At the SevenNet-l3i5 (machine-learned potential) level, an atomically thin sheet of AlGaPBr (remark: doubtful: the cell and its end members may not have kept one structure) shows a mixing energy relative to isostructural Al2PBr and Ga2PBr sheets of -29.27 meV per atom.